{"compound": "Sr₂PtGa₃Al₄", "space_group": "P4̄m2", "method": "r2SCAN meta-GGA", "Bader volume averaged over Sr sites [Å^3]": 18.8, "Bader volume averaged over Pt sites [Å^3]": 32.1, "Bader volume averaged over Ga sites [Å^3]": 28.5, "Bader volume averaged over Al sites [Å^3]": 12.7}
{"compound": "C₃H₁₀Br₃HgN", "space_group": "P2₁/c", "method": "r2SCAN+rVV10", "Bader volume averaged over N sites [Å^3]": 8.6, "Bader volume averaged over H sites [Å^3]": 6.1, "Bader volume averaged over Hg sites [Å^3]": 24.3, "Bader volume averaged over C sites [Å^3]": 9.6, "Bader volume averaged over Br sites [Å^3]": 38.0}
{"compound": "SrAu₅Al₃", "space_group": "Cmcm", "method": "r2SCAN meta-GGA", "Bader volume averaged over Sr sites [Å^3]": 20.4, "Bader volume averaged over Au sites [Å^3]": 27.6, "Bader volume averaged over Al sites [Å^3]": 7.9}
{"compound": "Nb6WGa", "space_group": "Pm-3", "method": "r2SCAN meta-GGA", "Bader volume averaged over Nb sites [Å^3]": 16.5, "Bader volume averaged over W sites [Å^3]": 21.8, "Bader volume averaged over Ga sites [Å^3]": 18.6}
{"compound": "lacunar spinel AlMo₄S₈", "space_group": "F4̄3m", "method": "r2SCAN meta-GGA", "Bader volume averaged over Al sites [Å^3]": 5.4, "Bader volume averaged over Mo sites [Å^3]": 12.8, "Bader volume averaged over S sites [Å^3]": 22.2}
{"compound": "Au₆Sn₂Sb", "space_group": "C2/m", "method": "r2SCAN meta-GGA", "Bader volume averaged over Au sites [Å^3]": 21.3, "Bader volume averaged over Sn sites [Å^3]": 18.8, "Bader volume averaged over Sb sites [Å^3]": 19.8}
{"compound": "Ca₂Pt₆ZnB", "space_group": "R3̄m", "method": "r2SCAN meta-GGA", "Bader volume averaged over Ca sites [Å^3]": 13.1, "Bader volume averaged over Pt sites [Å^3]": 22.2, "Bader volume averaged over Zn sites [Å^3]": 12.6, "Bader volume averaged over B sites [Å^3]": 5.2}
{"compound": "BaCuAs₂", "space_group": "Fmm2", "method": "r2SCAN meta-GGA", "Bader volume averaged over Ba sites [Å^3]": 27.0, "Bader volume averaged over Cu sites [Å^3]": 13.8, "Bader volume averaged over As sites [Å^3]": 28.3}
{"compound": "Na2Sn(CO3)(SO4)", "space_group": "P21/m", "method": "r2SCAN meta-GGA", "Bader volume averaged over Na sites [Å^3]": 9.3, "Bader volume averaged over Sn sites [Å^3]": 22.1, "Bader volume averaged over C sites [Å^3]": 3.5, "Bader volume averaged over S sites [Å^3]": 3.5, "Bader volume averaged over O sites [Å^3]": 17.0}
{"compound": "C₂₈H₃₄", "space_group": "P1̄", "method": "r2SCAN+rVV10", "Bader volume averaged over C sites [Å^3]": 10.0, "Bader volume averaged over H sites [Å^3]": 6.9}
{"compound": "Ti4Pd3Cu2", "space_group": "C2/m", "method": "r2SCAN meta-GGA", "Bader volume averaged over Ti sites [Å^3]": 10.9, "Bader volume averaged over Pd sites [Å^3]": 19.6, "Bader volume averaged over Cu sites [Å^3]": 15.3}
{"compound": "Ba₃Al", "space_group": "Pnma", "method": "r2SCAN meta-GGA", "Bader volume averaged over Ba sites [Å^3]": 43.9, "Bader volume averaged over Al sites [Å^3]": 65.9}
{"compound": "C₁₄H₁₀AgN₅O₃S₂", "space_group": "P2/c", "method": "r2SCAN+rVV10", "Bader volume averaged over Ag sites [Å^3]": 22.1, "Bader volume averaged over C sites [Å^3]": 10.0, "Bader volume averaged over O sites [Å^3]": 16.1, "Bader volume averaged over N sites [Å^3]": 10.6, "Bader volume averaged over H sites [Å^3]": 5.6, "Bader volume averaged over S sites [Å^3]": 25.6}
{"compound": "Fe₂O(PO₄)", "space_group": "C2/c", "method": "r2SCAN+U", "Bader volume averaged over Fe sites [Å^3]": 8.4, "Bader volume averaged over P sites [Å^3]": 2.7, "Bader volume averaged over O sites [Å^3]": 14.1}
{"compound": "SrLa₂Te₄", "space_group": "I4̄2d", "method": "r2SCAN+rVV10", "Bader volume averaged over Sr sites [Å^3]": 19.6, "Bader volume averaged over La sites [Å^3]": 23.3, "Bader volume averaged over Te sites [Å^3]": 41.3}
{"compound": "Sr₄MgFe₃O₁₂", "space_group": "Im3̄m", "method": "r2SCAN+U", "Bader volume averaged over Sr sites [Å^3]": 15.2, "Bader volume averaged over Mg sites [Å^3]": 4.4, "Bader volume averaged over Fe sites [Å^3]": 6.4, "Bader volume averaged over O sites [Å^3]": 12.1}
{"compound": "ZnMnWO₆", "space_group": "P4₂nm", "method": "r2SCAN+U", "Bader volume averaged over Zn sites [Å^3]": 8.4, "Bader volume averaged over Mn sites [Å^3]": 6.6, "Bader volume averaged over W sites [Å^3]": 8.5, "Bader volume averaged over O sites [Å^3]": 11.6}
{"compound": "Sm₃Rh₄Ge₁₃", "space_group": "Pm3̄n", "method": "r2SCAN meta-GGA", "Bader volume averaged over Sm sites [Å^3]": 17.5, "Bader volume averaged over Rh sites [Å^3]": 18.1, "Bader volume averaged over Ge sites [Å^3]": 18.6}
{"compound": "PtO(PO4)", "space_group": "C2/c", "method": "r2SCAN meta-GGA", "Bader volume averaged over Pt sites [Å^3]": 11.7, "Bader volume averaged over P sites [Å^3]": 2.8, "Bader volume averaged over O sites [Å^3]": 13.1}
{"compound": "ScPdAgGa", "space_group": "F4̄3m", "method": "r2SCAN meta-GGA", "Bader volume averaged over Sc sites [Å^3]": 10.5, "Bader volume averaged over Pd sites [Å^3]": 20.9, "Bader volume averaged over Ag sites [Å^3]": 19.3, "Bader volume averaged over Ga sites [Å^3]": 16.0}
{"compound": "BaSr₂Mn₂Si₄O₁₄", "space_group": "C2", "method": "r2SCAN+U", "Bader volume averaged over Ba sites [Å^3]": 23.7, "Bader volume averaged over Sr sites [Å^3]": 16.6, "Bader volume averaged over Mn sites [Å^3]": 8.1, "Bader volume averaged over Si sites [Å^3]": 2.8, "Bader volume averaged over O sites [Å^3]": 15.0}
{"compound": "ZrOSCl6", "space_group": "P21/c", "method": "r2SCAN+rVV10", "Bader volume averaged over Zr sites [Å^3]": 11.7, "Bader volume averaged over O sites [Å^3]": 15.8, "Bader volume averaged over S sites [Å^3]": 13.1, "Bader volume averaged over Cl sites [Å^3]": 31.3}
{"compound": "TlHI₂", "space_group": "P2₁/c", "method": "r2SCAN+rVV10", "Bader volume averaged over Tl sites [Å^3]": 33.3, "Bader volume averaged over H sites [Å^3]": 6.2, "Bader volume averaged over I sites [Å^3]": 48.7}
{"compound": "CoSc2IrO8", "space_group": "Cmmm", "method": "r2SCAN+U", "Bader volume averaged over Co sites [Å^3]": 8.3, "Bader volume averaged over Sc sites [Å^3]": 8.3, "Bader volume averaged over Ir sites [Å^3]": 10.1, "Bader volume averaged over O sites [Å^3]": 12.6}
{"compound": "BaPdBiSb", "space_group": "Cmcm", "method": "r2SCAN+rVV10", "Bader volume averaged over Ba sites [Å^3]": 28.3, "Bader volume averaged over Pd sites [Å^3]": 23.4, "Bader volume averaged over Bi sites [Å^3]": 28.8, "Bader volume averaged over Sb sites [Å^3]": 36.3}
{"compound": "WCrRh₆", "space_group": "P6̄m2", "method": "r2SCAN meta-GGA", "Bader volume averaged over W sites [Å^3]": 13.0, "Bader volume averaged over Cr sites [Å^3]": 9.7, "Bader volume averaged over Rh sites [Å^3]": 14.6}
{"compound": "CaPdGa₆", "space_group": "P4/mmm", "method": "r2SCAN meta-GGA", "Bader volume averaged over Ca sites [Å^3]": 14.8, "Bader volume averaged over Pd sites [Å^3]": 20.1, "Bader volume averaged over Ga sites [Å^3]": 19.2}
{"compound": "NbV5Rh2", "space_group": "P-4m2", "method": "r2SCAN meta-GGA", "Bader volume averaged over Nb sites [Å^3]": 14.6, "Bader volume averaged over V sites [Å^3]": 11.2, "Bader volume averaged over Rh sites [Å^3]": 20.7}
{"compound": "Sr₂Ni₂Cu", "space_group": "R3̄m", "method": "r2SCAN+rVV10", "Bader volume averaged over Sr sites [Å^3]": 36.4, "Bader volume averaged over Ni sites [Å^3]": 18.9, "Bader volume averaged over Cu sites [Å^3]": 18.4}
{"compound": "NbZn4", "space_group": "Imma", "method": "r2SCAN meta-GGA", "Bader volume averaged over Nb sites [Å^3]": 15.8, "Bader volume averaged over Zn sites [Å^3]": 14.5}
{"compound": "TmBi₂O₄I", "space_group": "P4/mmm", "method": "r2SCAN meta-GGA", "Bader volume averaged over Tm sites [Å^3]": 12.1, "Bader volume averaged over Bi sites [Å^3]": 20.3, "Bader volume averaged over O sites [Å^3]": 13.2, "Bader volume averaged over I sites [Å^3]": 39.7}
{"compound": "Ca2In5Ga", "space_group": "I4/mmm", "method": "r2SCAN meta-GGA", "Bader volume averaged over Ca sites [Å^3]": 14.3, "Bader volume averaged over In sites [Å^3]": 28.7, "Bader volume averaged over Ga sites [Å^3]": 26.5}